freestanding HfO2 membrane with (-111) faces and 6 cation layers, derived from the monoclinic P21/c polymorph, unpassivated, 44 Å² surface cell containing 1 Ba_Hf and 1 oxygen vacancy, dopants mid-slab by one-shot HSE06 on r2SCAN+rVV10 orbitals and geometries (remark: not checked against measurements) → solution energy (taking up rock-salt BaO and giving off monoclinic HfO2) 2.146 eV per Ba